First-principles data

compound, space group, system, method, remark, result
EtCp/RuAl(110) (Al/Ru-terminated), -, slab area 1.77 × 10⁻¹⁴ cm² per cell, r2SCAN+rVV10//rev-vdW-DF2, "not checked against measurements; a forced packing, past saturation; the slab's lower magnetic state isn't used", "mean formation energy per adsorbate at 4.5 per nm², against CH4(g) and H2(g) 7.24 eV"
β-Si3N4(0001) with 6.0 F and 6.0 NH per nm², -, "ligand transfer F* + AlCl3 → Cl* + AlFCl2, which hands Cl to a top Si atom (originally bonded to 3 N and 1 F), 1.50 nm² cell", ωB97M-V//r2SCAN+rVV10 with a CCSD(T) cluster correction, r2SCAN+rVV10 missed its lab check on barriers; a higher saddle may lie on the way; the saddle covers only part of the step; the saddle may be that of another motion, "intrinsic barrier from the adsorbed state 0.99 eV; E_TS relative to the separated reactants -0.05 eV; reverse activation barrier relative to the adsorbed products 0.69 eV; E_a,overall (largest rise from any state to a later one, incl. desorption) 1.42 eV"
non-crystalline Al2O3 with 7.2 F atoms per square nanometre, -, "ligand transfer F* + NbCl5 → Cl* + NbFCl4, which hands Cl to a top Al atom (originally bonded to 2 O and 2 F), periodic surface cell, 1.11 nm² in area", ωB97M-V//r2SCAN+rVV10, "not checked against measurements; one patch of a glass that a learned potential made; the surface is metastable, as it has a lower form", "energy of adsorption before the reaction step (negative if bound) -1.50 eV; E_rxn, isolated reactants to isolated products -0.08 eV; energy of reaction from the isolated reactants to the adsorbed products, without desorption -1.00 eV; E_des of the gaseous product 0.93 eV"
amorphous oxide with a metal composition of In:Ga:Zn = 2:1:3, -, "In atom (with a share of the trapped electrons; neighbours O at 2.13, 2.19, 2.23 and 2.29 Å; nearest metal In at 3.00 Å; 3.57 Å from the defect) at interstitial H (charge -1; as a hydroxyl; nearest metals Zn at 2.3 Å, Zn at 2.4 Å, Ga at 2.7 Å, Zn at 2.9 Å and Ga at 3.0 Å)", r²SCAN, "not checked against measurements; a learned potential made the glass; it may ionize in a larger cell; metals trap two of the electrons, and in HSE06 such forms are almost never as stable as charge +1; without the cell's charged background, about 0.2 eV higher per unit of positive charge; with the core hole its sign may differ", initial-state contribution to the In 1s binding energy shift from the average over In atoms in the defect-free film 0.04 eV; initial-state In 1s core-level binding energy shift relative to the same atom in the defect-free structure -0.08 eV
adsorbed atomic H on Si-terminated TaSi2(10-12) precovered with 17.7 × 10¹⁴ Ta atoms/cm², -, slab area 1.53 × 10⁻¹⁴ cm² per cell, rev-vdW-DF2, the layer has a lower arrangement that the search missed, net Bader charge of the adsorbate -0.56 e; adsorbate-induced work function change 0.02 eV; highest harmonic vibrational frequency of the adsorbate 1221 1/cm
amorphous Ta2O5 between TiN(001) electrodes with 5.2 more O per nm², -, Ta atom (bonded to 1 N at 1.88 Å and 4 O at 1.90 to 2.04 Å; bonded to the added N; 3.8 Å into the amorphous Ta2O5 from the electrode's outer plane) at N on O's site (2.0 Å into the amorphous Ta2O5 from the electrode's outer plane) in a stack, LAK ΔSCF on r2SCAN geometries, atoms' shifts narrowly missed their lab check; one small model of the interface; the shift's zero is unsure by a few tenths of an eV, Ta 4f core-level shift (CLS) referenced to the average binding energy 3 to 5.5 Å from the metal in amorphous Ta2O5 with the defect absent -0.77 eV
one N atom on suspended single-layer hexagonal BN containing a one-ring (six-atom) vacancy with 6 edge atoms each passivated by a single H, -, in its deepest site, r2SCAN+rVV10, a lower state that displaces an atom of the sheet isn't counted, net magnetic moment 1 Bohr magnetons
"Mg/Si co-substituted AlN in the layered hexagonal phase, kept flat, with cation-site fractions of 8.33% and 8.33%, respectively", -, "ε_xx = ε_yy = -1% referred to the wurtzite phase's (0001) plane, one SQS realization, Al40Mg4Si4N48", r2SCAN+rVV10, -, unit-cell volume per cation site 18.36 Å^3; axial ratio c/a 1.454; mean of the two in-plane normal stresses (positive in tension) -40.2 GPa
reaction Ti(CH3CH(CH3)O)4* → Ti(CH3CH(CH3)O)3(CH3C(CH3)O)* + H* on Si-terminated C54-TiSi2(111) precovered with 2.8 CH3CH(CH3)O per nm², -, slab area 1.82 × 10⁻¹⁴ cm² per cell, rev-vdW-DF2, this method missed its lab check on clean surfaces' barriers; the surface itself rearranges; the search may have missed a lower arrangement of the layer; it binds differently on the clean surface, difference in gas-referenced transition-state energy between the covered and clean surfaces (covered − clean) 1.51 eV
4H-SiC(0001) with a single hydrogen atom chemisorbed on each first-layer Si atom, -, "etch step (*C)3Si• + Cl2(g) → (*C)3SiCl + Cl(g) (the dangling bond taking Cl from Cl2), simulation box with 0.98 nm² in-plane area", HSE06-D3(BJ)//r2SCAN+rVV10 with a ωB97M-V cluster correction, r2SCAN+rVV10 missed its lab check on barriers; its electronic state is in doubt; no saddle was found; on the hexagonally stacked one of this polytype's two terraces; semilocal DFT tends to lower or remove radicals' barriers, "effective activation energy E_a,eff (largest rise from any state to any subsequent state, desorption included) 0.16 eV"
wurtzite ZnO, No. 186, "Mo-for-Zn substitution (MoZn), total magnetic moment 0 μB for q = +4 and 1 μB for q = +3", DD-r2SCAN + one-dimensional multiphonon theory with HSE06 coupling, "an unsure charge correction; from an extrapolated curve; other routes probably dominate; such values missed their lab check badly, and real capture can be far faster", "electron capture cross-section σ_n at room temperature via direct multiphonon emission, defect charge q = +4 before capture 9.8e-22 cm²"
reaction SiHCl3* → SiHCl2* + Cl* on Si-terminated IrSi(011) (axes b < a < c) precovered with 2.5 CH2CHCH2 per nm², -, slab area 1.57 × 10⁻¹⁴ cm² per cell, harmonic transition-state theory on r2SCAN+rVV10//rev-vdW-DF2, "the same calculation in rev-vdW-DF2 missed its lab check on clean surfaces' barriers; the barrier may be too high, as the path starts above the reactants' lowest state; the layer rearranges into a higher form than its reference, and a lower one may exist; the saddle is mainly another motion than the bond's breaking; further bonds break past the saddle", "log10(k_1/s⁻¹), forward step, T = 200 °C 3.1; log10(k_1/s⁻¹), forward step, T = 300 °C 4.6; log10(k_1/s⁻¹), forward step, T = 400 °C 5.7; 300 °C reverse rate constant per site at unit coverages, log10(k/s⁻¹) -3.2; log10(reaction probability per collision from the gas) at 300 °C, site blocking by the layer ignored -8.0"
N2O adsorbed on Ru(0001) precovered with 2.5 acac per nm², -, "1.59 nm² cell, acac: acetylacetonate", RPBE//rev-vdW-DF2, the same calculation in rev-vdW-DF2 missed its lab check on clean surfaces, E_ad (negative = bound) -0.14 eV
bare silicon (100) with p(2×2) dimer buckling, -, "one impact of a neutral 50 eV Xe atom, θ = 0° from the surface normal, impact parameter b = 1.79 Å (Si, top layer) and 0.84 Å (Si, depth 1.4 Å), T_slab = 0 K, depth = 0 at the topmost host atom, negative above", r2SCAN molecular dynamics, "one trajectory, not a mean", net potential-energy increase ΔE_p after 48.9 fs 10.98 eV; net potential-energy increase ΔE_p after 175 fs 34.87 eV; net potential-energy increase ΔE_p after 457 fs 23.47 eV; net potential-energy increase ΔE_p after 751 fs 18.63 eV; net potential-energy increase ΔE_p after 1045 fs 13.71 eV
amorphous indium-gallium oxide (1:5 In:Ga), -, "Ga atom (with a share of the trapped electrons; neighbours O at 1.84, 1.86 and 1.92 Å; nearest metal Ga at 2.42 Å; 2.21 Å from the defect) at an O vacancy (charge 0; the missing O was bonded to 3 Ga; nearest metals Ga at 1.7 Å, Ga at 2.2 Å, Ga at 2.2 Å, Ga at 3.4 Å and Ga at 3.5 Å)", r2SCAN ΔSCF, not checked against measurements; a learned potential made the glass; includes a lasting rearrangement of the glass, core-electron binding energy shift ΔCEBE of Ga 2p from the Ga mean in the defect-free film -0.79 eV
encounter complex in the gas-phase protolytic reaction of Al(CH3O)F2 with CH3OH yielding Al(CH3O)2F and HF, -, total electron spin 0, r2SCAN-D4//ωB97X-D3(BJ), not checked against measurements, "H(298 K) − ΣH(free reactants, 298 K) -128.5 kJ mol⁻¹"